Computed values

compound	symmetry	functional	calculated band gap [eV]
RbMgBO₃	P2₁3	HSE06	6.2